{"formula": "Ba₂IrZnO₆ (barium iridium zinc oxide)", "sg": "Fm3̄m", "case": "(001) in-plane biaxial strain of +2%", "xc": "PET-OMat-S (machine-learned potential)", "remark": "not the ground state", "volume [Å³ per atom]": 14.0}
{"formula": "Cs₅H₃F₂", "sg": "C2/m", "case": "under biaxial strain of +2.4% in the (001) plane, other dimensions fixed", "xc": "r²SCAN+D4", "calculated band gap [eV]": 3.26}